DFT results

[r2SCAN+rVV10] BaSrMgAs2 [Cmc21]: zz component of the Ba electric-field-gradient tensor in its principal axis system = 9.61 ×10²¹ V/m², η of the EFG at Ba = 0.58, magnitude of e²qQ/h at the Ba site = 54.8 MHz, highest Ba NQR frequency = 28.9 MHz, zz component of the Sr electric-field-gradient tensor in its principal axis system = 4.32 ×10²¹ V/m², η of the EFG at Sr = 0.02
[r²SCAN] SnRh₂Sb [P2₁/m]: stiffness coefficient c11 = 254 GPa, stiffness coefficient c12 = 127 GPa, stiffness coefficient c13 = 115 GPa, stiffness coefficient c22 = 207 GPa, stiffness coefficient c23 = 102 GPa, stiffness coefficient c33 = 175 GPa
[r2SCAN+rVV10] C₈H₁₃NO₅S [Cmc2₁]: hull distance = 234 meV per atom, atomization energy per atom = 4.48 eV per atom, theoretical density = 1.57 g/cm^3
[r²SCAN] AuPd₃O₆ [Cmmm]: imaginary part of the dielectric constant due to interband transitions at 0.5 eV = 9.4, imaginary part of the dielectric constant due to interband transitions at 0.75 eV = 12, imaginary part of the dielectric constant due to interband transitions at 1 eV = 14, imaginary part of the dielectric constant due to interband transitions at 1.25 eV = 21, imaginary part of the dielectric constant due to interband transitions at 1.5 eV = 13, imaginary part of the dielectric constant due to interband transitions at 2 eV = 13
[r²SCAN] AgNbS3 [Cmcm]: Ag-4d N(EF) per eV per Ag atom = 0.010, Nb-4d N(EF) per eV per Nb atom = 0.046, S-3p N(EF) per eV per S atom = 0.016
[r²SCAN] AlFe₈Zr₃ [P3m1]: shear modulus G = 75.6 GPa, Young's modulus E = 192 GPa, ν = 0.27, theoretical density = 7.20 g/cm^3, B = 141 GPa, universal elastic anisotropy index = 0.12
[r²SCAN] Heusler SnTiCo₂ [Fm3̄m]: wavelength of the reflectance dip = 400 nm, dip reflectivity R_dip = 51 %
[r²SCAN] InRh₂ [Pnma]: C_abs/V of a small sphere in water (400–700 nm) = 16 μm²/μm³, C_abs/V of a small sphere in water (700–1350 nm) = 3.2 μm²/μm³
[HSE06] CrIn₂Br₈ [C2/m]: calculated band gap Eg = 2.55 eV
[r²SCAN] HgCaK₂F₆ [P2₁/c]: Bader partial charge averaged over K sites = 0.90 e, Bader partial charge averaged over Ca sites = 1.66 e, Bader partial charge averaged over Hg sites = 1.32 e, Bader partial charge averaged over F sites = -0.80 e
[r2SCAN + SOC] C₂₀H₂₀Cl₂N₂O₄ [P1̄]: spin splitting of the valence band = 0.00 meV, spin-splitting parameter α of the valence band = 0.00 eV Å, conduction-band spin splitting Δc = 0.00 meV, k-linear conduction-band spin-splitting coefficient = 0.00 eV Å
[HSE06] SrBaS₂ [R3̄m]: calculated band gap Eg = 3.20 eV
[r²SCAN] Al₄RuMg [Pmma]: stiffness coefficient c11 = 233 GPa, stiffness coefficient c12 = 58.4 GPa, stiffness coefficient c13 = 53.9 GPa, stiffness coefficient c22 = 128 GPa, stiffness coefficient c23 = 64.4 GPa, stiffness coefficient c33 = 205 GPa
[r²SCAN] PtIrWV [Pmmm]: imaginary part of the dielectric constant due to interband transitions at 3 eV = 25, imaginary part of the dielectric constant due to interband transitions at 5 eV = 12
[r²SCAN] Ca6AlN5 [P63/mcm]: zz component of the Ca electric-field-gradient tensor in its principal axis system = 2.86 ×10²¹ V/m², η of the EFG at Ca = 0.46, magnitude of e²qQ/h at the Ca site = 2.82 MHz, highest Ca NQR frequency = 0.590 MHz, zz component of the Al electric-field-gradient tensor in its principal axis system = 8.01 ×10²¹ V/m², η of the EFG at Al = 0.00
[r²SCAN] PtSc₃N [Pm3̄m]: colour parameter L* = 67, a* coordinate in CIELAB color space = -1, b* value = 0.00, chroma (C*ab) = 1
[r2SCAN + SOC] Al₆CuFe₅ [Cmmm]: orbital moment μL of Cu for b-axis magnetisation = 0.003 μB, m_orb(Cu) for M ∥ a = 0.003 μB
[r2SCAN shifted to the HSE06 gap + SOC] PbCa₃F₂ [Cmcm]: calculated absorption onset energy minus bandgap = 0.11 eV, direct-transition absorption onset at α = 10 × 10⁴ cm⁻¹ = 1.48 eV, α_direct at λ = 589 nm = 53 per μm, ideal solar cell efficiency for a 0.5 μm thick absorber with direct absorption only = 28.7 %
[r²SCAN] Al₃AuFe₂ [P4/mmm]: Fe 3d orbital occupancy per atom = 7.1, EF-referenced center of mass of the occupied Fe 3d partial DOS = -1.82 eV, Au 5d orbital occupancy per atom = 9.6, EF-referenced center of mass of the occupied Au 5d partial DOS = -5.94 eV, Al 3p orbital occupancy per atom = 2.4, EF-referenced center of mass of the occupied Al 3p partial DOS = -4.33 eV
[r2SCAN+rVV10] Ag₂Te₃ [R3̄m]: theoretical density = 7.82 g/cm^3
[r²SCAN] Cr₃ScMg₂Se₈ [R3̄m]: dNN(Mg–Se) = 2.54 Å, dNN(Cr–Se) = 2.56 Å, dNN(Sc–Se) = 2.68 Å
[r²SCAN] Al₂₀V₂Pr [Fd3̄m]: Bader partial charge averaged over Pr sites = 1.15 e, Bader partial charge averaged over V sites = -0.33 e, Bader partial charge averaged over Al sites = -0.02 e
[r2SCAN shifted to the HSE06 gap] HfCa₇N₆ [Ibam]: refractive index na at 589 nm = 2.52, refractive index n along [010] at λ = 589 nm = 2.49, RI at 589 nm (along c) = 2.47
[r²SCAN] BaCa2MgIn4 [R-3m]: Bader partial charge averaged over Ba sites = 1.25 e, Bader partial charge averaged over Ca sites = 1.28 e, Bader partial charge averaged over Mg sites = 1.31 e, Bader partial charge averaged over In sites = -1.28 e